First-principles data

At the DFT (PBEsol) level, a neutral O-site vacancy (site 8 of 8) in ordered Cd$_{0.5}$Zn$_{0.5}$Al$_{2}$O$_{4}$ [Cm] (28-atom simulation cell, with respect to the elemental phases) shows a ΔE$_{f}$ of 2.65 eV.

According to DFT (PBEsol), a neutral Mo-on-Zr antisite in C15 ZrMo2 [Fd-3m] (24-atom cell, Mo-rich) has a ΔE$_{f}$ of 1.28 eV.

At the DFT (PBEsol) level, a neutral B-site vacancy in thorium ruthenium boride ThRu$_{2}$B$_{2}$ [Fddd] (30-atom simulation cell, with respect to the elemental phases) shows a ΔE$_{f}$ of 2.31 eV.

According to PET-OMAD-S (machine-learned potential), a neutral Sn-site vacancy (next to 3 S and 3 Te) in ordered SnS$_{1.5}$Te$_{0.5}$ [P3m1] (24-atom simulation cell, with respect to the elemental phases) (remark: doubtful: it includes the strain energy of another functional's geometry) has a ΔE$_{f}$ of 1.49 eV.

According to MACE-MPA-0 (machine-learned potential), a neutral O-site vacancy in Nb$_{2}$CO [R-3m] (28-atom simulation cell, with respect to the elemental phases) has a ΔE$_{f}$ of 4.14 eV.

At the DFT (PBEsol) level, a neutral Br antisite on the Ag site in AgNaClBr [R3m] (28-atom simulation cell, with respect to the elemental phases) shows a ΔE$_{f}$ of 0.89 eV.

At the DFT (PBE) level, a neutral Ga-site vacancy (site 1 of 3) in ordered In$_{0.5}$Ga$_{0.5}$P [Cm] (36-atom simulation cell, with respect to the elemental phases) shows a ΔE$_{f}$ of 4.09 eV.

According to DFT (PBEsol), a neutral B interstitial in RuB2 [Pmmn] (24-atom cell, B-rich) has a ΔE$_{f}$ of 2.82 eV.

At the DFT (PBEsol) level, a neutral N interstitial in Mo [Im-3m] (32-atom cell, from the pure elements) shows a ΔE$_{f}$ of 0.40 eV.

According to PET-MAD-S 1.6 (machine-learned potential), a neutral Ti-on-Hf antisite in HfTiSi4 [Amm2] (30-atom cell, from the pure elements) has a ΔE$_{f}$ of 0.13 eV.

At the DFT-LDA level, a neutral Ga-site vacancy in ordered Ga$_{0.5}$Al$_{0.5}$N [P4/mmm] (32-atom supercell at +0.8% equibiaxial strain parallel to (001), pure elements as reservoirs) (remark: doubtful: it includes the strain energy of another functional's geometry) shows a ΔE$_{f}$ of 4.58 eV.

At the RPBE level, a neutral Pb-site vacancy in lead germanide PbGe [F-43m] (Pb-rich environment, 32 atoms per supercell) (remark: doubtful: it includes the strain energy of another functional's geometry) shows a ΔE$_{f}$ of 0.91 eV.

At the DFT (PBE) level, a neutral I vacancy in rock-salt RbI [Fm-3m] (32-atom cell, I-rich) shows a ΔE$_{f}$ of 3.62 eV.

According to MACE-MPA-0 (machine-learned potential), a neutral P-on-N antisite (site 4 of 4) in B3N2P [Cm] (36-atom cell, from the pure elements) (remark: doubtful: it relaxed to a cell whose proportions differ from the given one's by over 8%) has a ΔE$_{f}$ of 3.79 eV.

At the DFT (PBE) level, a neutral W antisite on the Se site in WNbS$_{3}$Se [P3m1] (24-atom simulation cell, with respect to the elemental phases) (remark: doubtful: it includes the strain energy of another functional's geometry) shows a ΔE$_{f}$ of 4.51 eV.

According to MS2, a neutral Ge antisite on the Si site (site 4 of 7) in ordered Ge$_{0.3}$Si$_{0.7}$ [Cm] (Si-rich environment, 30 atoms per supercell) (remark: doubtful: it includes the strain energy of another functional's geometry) has a ΔE$_{f}$ of -0.08 eV.